PBE gives the rutile-type SiO2 (001) surface (d_slab = 6.7 Å) a VBM depth below vacuum of 6.90 eV. In experiments on SiO2 (amorphous), the ionisation energy is 9.4 eV.
r2SCAN predicts that the thallium scandium fluoride TlScF4 (P4/mmm) has a lattice constant a of 4.016 angstrom, a unit cell dimension c of 6.637 angstrom, a D_calc of 5.047 g/cc, a ⟨dNN⟩ of 2.188 angstrom and an average bond length from Sc to its 6 closest atoms of 2.003 angstrom.
AM05 gives the molybdenum cobalt silicide MoCoSi (F-43m) (remark: doubtful) a density of electronic states g(E) within roughly 0.4 eV on either side of the Fermi level of 1.083 states/eV per atom and a near-EF spin polarization of 24.43 %.
PBEsol predicts that the (010) surface of lutetium selenide Lu2Se3 (Immm) (d_slab = 11.0 Å) has a VBM depth below vacuum of 5.59 eV.
PBEsol gives Pb on the Ga site (PbGa) in yttrium gallium aluminum nitride Y2GaAlN4 (P2/m) (sublattice concentration 1/4) (remark: doubtful) a ΔE_sub of 3.37 eV.
PBEsol predicts that the L12 NiFe3 (111) surface (Pm-3m) (d_slab = 4.0 Å) has a ⟨dNN⟩ of 2.464 angstrom, a slab thickness d between the centres of the outermost atoms of 2.103 angstrom and a smallest interatomic separation of 2.464 angstrom.
PBE+D3(BJ) predicts that the (11-20) surface of SnPbGe2 (R3m) (4.5 Å film) has a VBM depth below vacuum of 4.39 eV.
PBE+D3(BJ) predicts that Cl on the Se site (ClSe) in Sn2S3Se (P3m1) (sublattice concentration 1/4) (remark: doubtful) has a ΔE_sub of -0.79 eV.
PBE predicts that the titanium palladium silicide TiPdSi2 (Pmn21) has a density of electronic states g(E) within roughly 0.2 eV on either side of the Fermi level of 0.407 states/eV per atom.
PBE+D3(BJ) predicts that Ge on the Ga site (GeGa) in intermetallic GaAl2 (P-3m1) (sublattice concentration 1/9) (remark: doubtful: it includes the strain energy of another functional's geometry) has a ΔE_sub of 0.15 eV.
PBE predicts that Ca4PAsI2 (C2/m) has a compression modulus of 32 GPa.
LDA predicts that a neutral vacant Te site (VTe) (site 3 of 3) in ZrHf2Se3Te3 (P3m1) (simulation box of 36 atoms) has a density of electronic states g(E) within roughly 0.4 eV on either side of the Fermi level of 0.331 states/eV per atom.
PBE gives Pb on the In site (PbIn) (next to 1 As and 3 P) in In2PAs (R3m) (sublattice concentration 1/14) (remark: doubtful) a net spin magnetic moment per cell of 0.239 Bohr magnetons and a maximum site-projected spin moment of 0.021 Bohr magnetons.
PW91 gives the Pb5S3Se2 (010) surface (Immm) (d_slab = 12.2 Å) a CBM depth below vacuum of 3.21 eV.
PBEsol gives GaLiCs2HF5 (Cm) a ⟨ε∞⟩ of 2.416 and a polarization-averaged long-wavelength refractive index of 1.554.
r2SCAN gives the intermetallic NbW (010) surface (Cmmm) (d_slab = 11.4 Å) a work function φ of 4.64 eV.
RPBE+D3 predicts that InGaAsBi (Pmm2) (+2.4% biaxial strain in the (100) plane, {100} in the parent tetragonal cell) has a density of electronic states g(E) within roughly 0.4 eV on either side of the Fermi level of 0.183 states/eV per atom.
r2SCAN gives WC-type NbN (remark: doubtful) a density of electronic states g(E) within roughly 0.4 eV on either side of the Fermi level of 0.097 states/eV per atom.
SevenNet-0 (machine-learned potential) gives a neutral Si-on-N antisite (SiN) (next to 1 Ge and 3 Si) in GeSi2N4 (Imma) (supercell size: 28 atoms, reference: pure elements) a formation enthalpy of 6.81 eV.
Stillinger-Weber (force field) gives Hg4S2SeTe (Cm) a compression modulus of 56 GPa.
PBEsol predicts that a two-dimensional (2D) nanosheet of niobium selenide NbSe2 (P63/mmc) (1L) has a density of electronic states g(E) within roughly 0.2 eV on either side of the Fermi level of 0.879 states/eV per atom.
PBE predicts that a neutral vacant F site (VF) in ZnBaAsF (P4/nmm) (supercell size: 32 atoms, reference: pure elements) (remark: doubtful) has a formation enthalpy of 5.79 eV.
r2SCAN gives Fe2Cu4PtNi (Amm2) a density of electronic states g(E) within roughly 0.4 eV on either side of the Fermi level of 0.586 states/eV per atom, a near-EF spin polarization of -54.76 %, a maximum site-projected spin moment of 3.213 Bohr magnetons and a ΔH_mix relative to Fe6PtNi (P-6m2) and Cu6PtNi (P-6m2) of 26.36 meV atom⁻¹.
PBE gives a neutral Cu-on-Si antisite (CuSi) in AlCuSiSe4 (I-4) (simulation box of 35 atoms) an average nearest-neighbor outward relaxation at the defect site of 0.067 angstrom and a greatest distance moved by any host atom of 0.077 angstrom.
PBEsol predicts that the (010) surface of titanium silicide TiSi (Cmmm) (d_slab = 12.4 Å) has a work function φ of 3.65 eV.
PBE predicts that Nb on the W site (NbW) in double perovskite WMgBa2O6 (Fm-3m) (sublattice concentration 1/4) has a lattice constant a of 8.195 angstrom, an avg. dopant–NN distance (6 neighbors) of 2.008 angstrom and a ΔV_atom/V_atom of 0.750 %.
PBE+D3 gives the (100) surface of KHS (P21/m) (8.4 Å film) (remark: doubtful: it includes the strain energy of another functional's geometry) a surface energy of 0.34 J m⁻².
LDA predicts that intermetallic RuIrCo3 (Cm) has a density of electronic states g(E) within roughly 0.4 eV on either side of the Fermi level of 1.522 states/eV per atom, a near-EF spin polarization of -1.54 % and a maximum site-projected spin moment of 0.530 Bohr magnetons.
PBE+D3(BJ) predicts that a two-dimensional (2D) nanosheet of Sn2Hf2Se3S5 (Cm) (2 layers thick) has a ⟨dNN⟩ of 2.584 angstrom, a z_max − z_min of the atomic positions of 9.191 angstrom and a mean interlayer spacing ⟨d⟩ of 5.934 angstrom.
PBEsol predicts that a neutral vacant Ca site (VCa) in strontium calcium titanium oxide SrCaTi2O6 (I-42m) (simulation box of 40 atoms) (remark: doubtful) has a net spin magnetic moment per cell of 0.200 Bohr magnetons and a maximum site-projected spin moment of 0.014 Bohr magnetons.
vdW-DF-C09 gives a neutral S vacancy (site 1 of 5) in CdZn5S5Se (P3m1) (36-atom cell, from the pure elements) (remark: doubtful: it includes the strain energy of another functional's geometry) a formation enthalpy of 4.87 eV.
revPBE gives a neutral Ti-on-W antisite (TiW) (site 1 of 2) in titanium tungsten hafnium silicide TiW2HfSi4 (Pmm2) (supercell size: 32 atoms, reference: pure elements) (remark: doubtful: it includes the strain energy of another functional's geometry) a formation enthalpy of -0.84 eV.